{"compound": "bare (0001) surface of α-Al2O3", "system": "surface Al atom (bonded to 3 O, and to O of the adsorbate; 0.4 Å above the adsorbate-free surface's top heavy atom) beside adsorbed atomic O, coverage 0.73 per nm²", "method": "r²SCAN+rVV10", "shortest Al–O bond length [angstrom]": 1.70, "longest Al–O bond length [angstrom]": 1.81, "bond length between surface Al and adsorbate O [angstrom]": 1.77}
{"compound": "process HF + GeH(OH)2(SiH3) → H2 + GeF(OH)2(SiH3) in the aqueous phase", "system": "undissociated molecules at 1 mol/L in pure water, no explicit solvent", "method": "r²SCAN-D4/SMD//B3LYP-D4", "remark": "checked against only a few measurements; the continuum hydrates HF too weakly", "ΔG of reaction (25 °C) [kJ/mol]": -65.3}
{"compound": "pre-reaction complex of the gas-phase ligand exchange RhCl(PF3)2 + Al(CH3)3 → Rh(CH3)(PF3)2 + Al(CH3)2Cl", "system": "singlet", "method": "PW6B95-D3(BJ)//ωB97X-D3(BJ)", "remark": "not checked against measurements", "relative enthalpy at 298 K (vs. separated reactants) [kJ/mol]": -136.8}
{"compound": "an extra Co atom in hydrogenated amorphous silicon carbonitride (SiCN:H) with 39% H", "system": "charge +1, Fermi level at mid-gap, mean over cells' lowest sites", "method": "PBEsol on r²SCAN geometries", "remark": "not checked against measurements; the glass is a bond-switching model; the glass settled further in some cells", "insertion energy relative to bulk Co [eV]": 2.74, "insertion energy relative to an isolated Co atom [eV]": -3.08}
{"compound": "the gas-phase ion-pair formation e⁻ + FeF2(CO)3 → FeF(CO)3⁺ + F⁻ + e⁻", "method": "B2GP-PLYP-D3(BJ)//ωB97X-D3(BJ)", "remark": "not checked against measurements", "thermochemical threshold E_th(0 K) [eV]": 8.15}
{"compound": "rearranged form of bare monoclinic HfO2(001), after replacing 8.5 O per nm² by 2 F each", "system": "removal of one surface atom as HfF4(g), 1.05 nm² cell", "method": "r²SCAN+rVV10", "remark": "not checked against measurements; a rebuilt layer, which a real surface needn't reach; an upper bound", "ΔE_removal at the most favorable site found, with any ligands drawn from the surface [eV]": 3.74}
{"compound": "dissociation of adsorbed Ta(CH2)(CH3)2Cl2 into adsorbed Ta(CH3)2Cl2 and CH2 on the Al-terminated Al3Ta(110) surface", "method": "rev-vdW-DF2", "breaking Ta-C bond distance at the TS [angstrom]": 3.45, "absolute value of the transition-state imaginary frequency, frozen slab [cm⁻¹]": 43, "transition-state net Bader charge of the adsorbate [e]": -2.57, "ΔZPE‡ (forward) [eV]": 0.01}
{"compound": "the gas-phase dissociative electron attachment e⁻ + VCl3(NHMe) → VCl3 + NHMe⁻", "method": "PBE0-D3(BJ)//ωB97X-D3(BJ)", "remark": "not checked against measurements", "thermochemical threshold E_th(0 K) [eV]": 2.50}
{"compound": "Ru(CO)3 + SiH2Cl2 → RuH(SiHCl2)(CO)3 (gas phase, oxidative addition)", "method": "ωB97M-V//ωB97X-D3(BJ)", "remark": "this method missed its lab check on transition metals' reaction enthalpies", "ΔH_rxn at 298 K [kJ/mol]": -195.3, "free enthalpy of reaction Δ_rG at 100 °C and 1 bar [kJ/mol]": -127.8, "free enthalpy of reaction Δ_rG at 200 °C and 1 bar [kJ/mol]": -109.1, "free enthalpy of reaction Δ_rG at 300 °C and 1 bar [kJ/mol]": -90.5, "free enthalpy of reaction Δ_rG at 400 °C and 1 bar [kJ/mol]": -72.1}
{"compound": "monoclinic gallium oxide", "system": "Se atom occupying an O lattice site, in its lowest form at each charge", "method": "DD-r²SCAN", "remark": "not checked against measurements", "min eig(P_ij), elastic dipole tensor, q = +2, E_F − E_VBM = 0 (positive for expansion) [eV]": 6.9, "elastic dipole P_mid (intermediate eigenvalue, positive for outward expansion of the crystal), charge +2, E_F = VBM [eV]": 19.5, "highest principal component of the elastic dipole tensor, P_max (charge state +2, Fermi level at the valence band maximum, positive for expansion of the host) [eV]": 26.6}
{"compound": "SiClN(CH3)2 adsorbate on IrSi(011) with Si termination, indexed with axes b < a < c", "method": "r²SCAN+rVV10//rev-vdW-DF2", "remark": "the same calculation in rev-vdW-DF2 missed its lab check", "formation energy relative to CH4(g), NH3(g), SiH4(g), HCl(g) and H2(g) [eV]": -1.91}
{"compound": "reaction Co(iPr-amd)2* → Co(CH3CH(CH3)NC(CH2)NCH(CH3)CH3)(iPr-amd)* + H* on Si-terminated CoSi2(111) precovered with 5.4 Cl per nm²", "system": "1.49 nm² cell, iPr-amd: N,N'-diisopropylacetamidinate", "method": "r²SCAN+rVV10//rev-vdW-DF2", "remark": "the same calculation in rev-vdW-DF2 missed its lab check on clean surfaces' barriers; includes a transfer of charge that depends on the cell, and is probably overstated; may be bound too weakly, as this method favours another spin", "intrinsic activation energy of the surface step, from the adsorbed reactant [eV]": 1.39}
{"compound": "gas-phase reaction Hf(NMe2)(OMe)3 → Hf(OMe)3 + NMe2", "method": "a collision-limit estimate on ωB97M(2)//PBE0-D3(BJ)", "remark": "not checked against measurements", "maximum possible log10 k∞ at 200 °C, k∞ in s⁻¹": -21.1, "maximum possible log10 k∞ at 300 °C, k∞ in s⁻¹": -13.8, "maximum possible log10 k∞ at 400 °C, k∞ in s⁻¹": -8.7}
{"compound": "reaction Ni(dmap)2(g) + 2 SiH4(g) → NiSi2(s) + 2 CH3N(CH3)CH2C(CH3)O(g) + 5 H2(g)", "system": "dmap: 1-dimethylamino-2-propoxide", "method": "ωB97M-V with measured sublimation enthalpies and rev-vdW-DF2's formation energy of the solid", "remark": "this method missed its lab check", "enthalpy of reaction at 298 K [eV]": -0.69}
{"compound": "gas-phase reaction TaF2Cl3 → TaF2Cl2 + Cl", "method": "a collision-limit estimate on ωB97M(2)//PBE0-D3(BJ)", "remark": "not checked against measurements", "maximum possible log10 k∞ at 200 °C, k∞ in s⁻¹": -25.4, "maximum possible log10 k∞ at 300 °C, k∞ in s⁻¹": -17.8, "maximum possible log10 k∞ at 400 °C, k∞ in s⁻¹": -12.6}
{"compound": "Si(100)-(2×1), with one OH and one H on each dimer, and every OH on the same side of the row", "system": "band of the Hf-O stretch of O bonded to Hf and Si (mixed with the motion of the slab's own bonds; Si-O stretch of O bonded to Hf and Si; one mode per cell) at the reacting site after the step O-H* + HfCl4 → O-HfCl3* + HCl, 1.2 nm² cell", "method": "rev-vdW-DF2", "remark": "not checked against measurements; the product may have lower forms; less sure, as it couples to atoms that were held", "integrated IR absorption intensity per cell, polarised along the surface normal [km/mol]": 2.1}
{"compound": "interstitial O at the asymmetric 35.4° grain boundary (1 -4 1)/(-11 -4 5) (Σ27) in fcc Rh", "system": "site ranked 46 of 146 from the most stable by a learned potential, 1.09 solute atoms per nm²", "method": "GGA-PBEsol", "remark": "not checked against measurements", "binding energy relative to the solute's most stable bulk Rh site, negative when bound [eV]": -1.35}
{"compound": "Mo/Ti(0001) (single adatom, 1.5% biaxial tensile strain)", "method": "GGA-PBEsol", "remark": "functionals disagree on its spin", "nearest-neighbour distance to Ti at the saddle point for the most facile hop [angstrom]": 2.25, "adatom height at the transition state of the easiest hop, relative to the clean surface's outermost atom [angstrom]": 1.47, "absolute Hirshfeld spin moment of the adatom at the saddle point of the easiest hop [Bohr magnetons]": 0.01}
{"compound": "gaseous Ge(OH)(OiPr)", "system": "name: hydroxo(isopropoxo)germanium", "method": "B2GP-PLYP-D3(BJ)//ωB97X-D3(BJ)", "remark": "not checked against measurements", "IE_v [eV]": 9.79, "first adiabatic ionization energy [eV]": 9.08, "adiabatic EA [eV]": 0.13, "VDE (anion) [eV]": 0.30}
{"compound": "zinc-blende SiGe", "space_group": "F-43m", "system": "Pt on Si's site, an ordered alloy, net spin 1 μB at charge +1 and 2 μB at charge 0", "method": "r²SCAN", "remark": "the same atoms are lower as another defect; the spin is unsure; such values missed their lab check", "spectral width of the emission at T = 0 K (h⁺ capture, initial q = 0) [eV]": 0.04}
{"compound": "Se interstitial inside the layer of free-standing monolayer 2H-MoSe2", "method": "dielectric-dependent range-separated hybrid r²SCAN", "stable charge state at midgap Fermi level [e]": 0.00, "stable charge state, max. [e]": 2, "most negative stable charge state [e]": -1}
{"compound": "layered hexagonal polymorph of GaN (kept unbuckled) containing 8.33% beryllium in its cation sublattice and 8.33% oxygen in its anion sublattice", "system": "stress-free, one quasi-random Ga44Be4N44O4 cell", "method": "LDA", "remark": "not checked against measurements", "energy above the wurtzite phase [meV per formula unit]": 433.6}
{"compound": "a-Si4O5N2", "system": "reaction Si-O + H2O → Si-OH + H-O of one molecule with one Si-O bond, at one 1.65 Å bond picked for a low transition state, with the attacked Si bonded to 2 O and 2 N, and the leaving O to 2 Si at an angle of 91° to the bond", "method": "r²SCAN+rVV10", "remark": "barely checked against measurements; a learned potential made the glass; probably about 0.2 eV too low, to judge by coupled cluster on molecules; the highest of 2 saddles", "E(TS) − E(free molecule) − E(empty glass) [eV]": -0.06, "activation energy E_a from the lowest-energy pre-reaction state at the bond [eV]": 0.26}
{"compound": "methylated amorphous SiO2 (a model of SiOCH), with 2.8 Si-CH3 and 1.4 OH per nm²", "system": "(ethylcyclopentadienyl)(pyrrolyl)ruthenium adsorbed on a full inhibitor layer of (dimethylamino)trimethylsilane (bound by SiMe3(NMe2) + H* → SiC3H9* + C2H7N; 0.7 per nm²), 1.45 nm² cell", "method": "rev-vdW-DF2//r²SCAN+rVV10", "remark": "not checked against measurements; one patch of a glass that a learned potential made; the slab may have a lower form", "adsorption energy of the intact molecule, negative when bound [eV]": -0.61}
{"compound": "amorphous In-Ga oxide (In:Ga = 3:1)", "system": "O atom (bonded to 3 Ga; 3.66 Å from the defect) at interstitial H (charge +1; as a hydroxyl; nearest metals Ga at 2.4 Å, In at 2.5 Å, Ga at 2.5 Å, In at 2.6 Å and In at 3.3 Å)", "method": "r²SCAN", "remark": "such values missed their lab check; a learned potential made the glass", "oxygen-17 quadrupolar coupling C_Q [MHz]": 3.55, "electric-field-gradient (EFG) asymmetry η": 0.69}
{"compound": "gas-phase negative ion formation via e⁻ + AlF(OH) → Al(OH) + F⁻", "method": "r²SCAN-D4//ωB97X-D3(BJ)", "remark": "not checked against measurements", "thermochemical threshold E_th(0 K) [eV]": 1.60}
{"compound": "the gas-phase dissociative ionization e⁻ + AsH2(iPr) → AsH(iPr) + H⁺ + 2 e⁻", "method": "CCSD(T)//ωB97X-D3(BJ)", "remark": "not checked against measurements", "thermochemical threshold E_th(0 K) [eV]": 16.70}
{"compound": "low-density amorphous InGaZnO4 (5.53 g/cm³)", "system": "O atom (bonded to 2 In and 2 Ga; 3.20 Å from the defect) at an O vacancy holding two H (charge +2; as one H on metal and a hydroxyl; the missing O was bonded to 2 In and 1 Zn; nearest metals In at 2.1 Å, In at 2.1 Å, Zn at 2.6 Å, Zn at 3.6 Å and Zn at 3.6 Å)", "method": "LAK on r²SCAN geometries", "remark": "such values missed their lab check; a learned potential made the glass", "oxygen-17 quadrupolar coupling C_Q [MHz]": 1.50}
{"compound": "Cr(OH)4(H2O)2⁻ (aq)", "system": "octahedral, quartet", "method": "ωB97M-V/SMD//B3LYP-D4 with no outer waters", "Cr–OH Wiberg bond index (min)": 0.46, "Cr–OH Wiberg bond order (highest value)": 0.54, "Cr–O(H2O) WBI": 0.20}
{"compound": "reaction MoO2Br2(g) + H2O(g) → Mo(s) + 3/2 O2(g) + 2 HBr(g)", "method": "ωB97M-V with measured sublimation enthalpies", "remark": "this method missed its lab check", "enthalpy of reaction at 298 K [eV]": 6.30}
{"compound": "the reaction Mo(N(CH3)2)4(g) + Si2H6(g) → MoSi2(s) + 4 CH3NCH2(g) + 5 H2(g)", "method": "r²SCAN+rVV10//rev-vdW-DF2", "remark": "this method missed its lab check, putting depositions too far uphill", "ΔE_elec of reaction [eV]": 1.76, "Δ_rG at 200 °C, p_i = 1 bar for every gas [eV]": -3.37, "Δ_rG at 300 °C, p_i = 1 bar for every gas [eV]": -4.27, "Δ_rG at 400 °C, p_i = 1 bar for every gas [eV]": -5.19}
{"compound": "gas-phase SiHFI fragmenting into SiHF and atomic iodine", "method": "PBE0-D3(BJ)//ωB97X-D3(BJ)", "remark": "not checked against measurements", "BDE at 0 K [eV]": 2.15}